Calculated properties

r²SCAN+rVV10 predicts that Cs2Ni3S4 (cesium nickel sulfide) (P63/mmc) has an energy of formation of -0.91 eV per atom.

r2SCAN predicts that TlBiS2 (Fd-3m) has an energy of formation of -0.47 eV per atom.

r2SCAN gives RaBaN2H2 (P4mm) an energy of formation of -0.67 eV per atom.

rev-vdW-DF2 predicts that lutetium oxyiodide (P4/nmm) has an energy of formation of -2.74 eV per atom.

rev-vdW-DF2 predicts that indium monosulfide (C2/m) has an energy of formation of -0.56 eV per atom. Experiment gives InS (Pnnm) a formation enthalpy of -33 kcal/mol, or -0.716 eV/atom (298 K).

r²SCAN+rVV10 gives LiZr2Pt3As3 (lithium zirconium platinum arsenide) (Imm2) an energy of formation of -0.95 eV per atom.

r²SCAN+rVV10 gives Ba2SbF2 (I4/mmm) an energy of formation of -2.99 eV per atom.

PBE predicts that InPb2Te (R-3m) has an energy of formation of -0.03 eV per atom.

r2SCAN gives KPtAuO4 (Pnma) an energy of formation of -0.76 eV per atom.

r2SCAN predicts that intermetallic TaNb (Cmme) has an energy of formation of 0.00 eV per atom.

HSE06+D3 gives InSbS3 (Pnma) an energy of formation of -0.52 eV per atom.

r²SCAN+rVV10 predicts that intermetallic Cs4AgSnBi2 (Pma2) has an energy of formation of -0.42 eV per atom.

r²SCAN+U predicts that LiNi2VO4 (lithium nickel vanadium oxide) (Cmmm) has an energy of formation of -1.84 eV per atom.

r²SCAN+rVV10 gives LaIn2I5 (lanthanum indium iodide) (Amm2) an energy of formation of -1.11 eV per atom.

r2SCAN gives BaBrO2(ClO2) (Cm) an energy of formation of -0.80 eV per atom.

r²SCAN+rVV10 gives BaCd2As2 (P63/mmc) an energy of formation of -0.78 eV per atom.

r²SCAN+D4 gives Ho4O5Br2 (P-4m2) an energy of formation of -3.51 eV per atom.

r2SCAN predicts that Ti4NiH5 (titanium nickel hydride) (Imm2) has an energy of formation of -0.46 eV per atom.

r²SCAN+rVV10 predicts that TeOBr2 (C2/m) has an energy of formation of -0.65 eV per atom.

r²SCAN+rVV10 predicts that Rb6OSe2 (P-3) has an energy of formation of -1.23 eV per atom.

r2SCAN predicts that CaYCuAs2 (R3m) has an energy of formation of -1.27 eV per atom.

r2SCAN predicts that NbNiGe (niobium nickel germanide) (Pnma) has an energy of formation of -0.53 eV per atom.

r2SCAN predicts that Pm2Pt4P3 (promethium platinum phosphide) (I-4m2) has an energy of formation of -1.24 eV per atom.

r2SCAN predicts that Sc5Rh2In4 (Pbam) has an energy of formation of -0.77 eV per atom.

r2SCAN predicts that ScTiAl6 (Fm-3m) has an energy of formation of -0.44 eV per atom.

r2SCAN gives Na2(BF4)(BH4) (P-42m) an energy of formation of -1.75 eV per atom.

r²SCAN+D4 predicts that ThTe2BrCl (P-1) has an energy of formation of -1.58 eV per atom.

r²SCAN+rVV10 gives CrSeCl (Pmma) an energy of formation of -1.13 eV per atom.

r2SCAN predicts that LiMgAgHg (F-43m) has an energy of formation of -0.26 eV per atom.

PBEsol gives intermetallic CaYPd4Au2 (I4/mmm) an energy of formation of -0.76 eV per atom.

r2SCAN gives Ca2ZnSi3 (P-6m2) an energy of formation of -0.44 eV per atom.

r²SCAN+rVV10 predicts that Cs3BeIBr4 (I4/mcm) has an energy of formation of -1.75 eV per atom.